DFT (PBEsol) predicts that MgZrPtPd in F-43m has a lowest optical phonon at the zone centre (negative if imaginary) of 82.67 cm⁻¹.
PET-OMat-S (machine-learned potential) predicts that the (0001) facet of Cu2 Sn3 in R-3c, rhombohedral (5.2 Å film) has a surface energy of 0.69 J/m2.
PET-OMat-S (machine-learned potential) gives P incorporated on the As sublattice in As1 C1 Zr3 in Cmcm, orthorhombic (1 in 6) a substitution energy of -0.47 eV.
r2SCAN meta-GGA gives a neutral Zn vacancy in La5Ru2Zn in Fmmm (32-atom cell) a density of states within about 0.4 eV of the Fermi level of 0.914 states/eV per atom.
DFT (PBEsol) gives the (100) facet of In1 N3 Sc2 in P4/nmm, tetragonal (9.6 Å film) a surface energy of 2.39 J/m2.
r2SCAN meta-GGA predicts that the neutral Au vacancy (next to 2 Ag, 2 Au and 8 Pd) in Ag1 Au2 Pd4 in P1, triclinic (28-atom cell, from the pure elements) has a formation energy of 1.51 eV.
r2SCAN+D3(BJ)-ATM gives the (11-20) surface of YAgS2 in P3m1 (10.0 Å film) an ionization potential of 5.24 eV.
r2SCAN meta-GGA gives Zn incorporated on the Ag sublattice in Ag1 Au6 in P4/mmm, tetragonal (1 in 4) a lattice constant a of 4.018 Å, a lattice constant c of 8.102 Å, a mean distance from the doped site to its 12 nearest neighbours of 2.866 Å and a change in volume per atom of -0.619 %.
DFT (PBEsol) gives Br1 Cl1 Li4 O1 in Cmcm, orthorhombic a formation energy of -1.82 eV/atom.
r2SCAN meta-GGA gives As1 La4 Te3 in Cmmm, orthorhombic a lattice constant a of 9.165 Å, a lattice constant b of 12.85 Å and a lattice constant c of 4.508 Å.
DFT (PBEsol) gives Zr2ZnN in Cmcm a density of states within about 0.4 eV of the Fermi level of 0.457 states/eV per atom, a shear modulus (Hill average) of 86.50 GPa, a Young's modulus (Hill average) of 218.3 GPa, a highest zone-centre vibration of the computed cell of 549.3 cm⁻¹, a Poisson's ratio (Hill average) of 0.262 and a longitudinal speed of sound in a polycrystal of 6.125 km/s.
r2SCAN50 predicts that Te incorporated on the Se sublattice (site 3 of 4) in Mg1 S1 Se2 Zn2 in Cm, monoclinic (1 in 8) has a calculated widest gap near the Fermi level of 5.122 eV and a calculated gap between filled and empty levels of 5.122 eV.